DFT results

We ran HSE06 hybrid DFT on a Bᵢ center in ordered AlSb₀.₇₅As₀.₂₅ [P4̄3m, cubic] (ordered alloy) and found that its distance from the B atom to its nearest neighbour, Al (charge +1) is 2.00 Å, its distance from the B atom to its nearest neighbour, Al (charge 0) is 2.04 Å and its distance from the B atom to its nearest neighbour, As (charge -1) is 1.98 Å.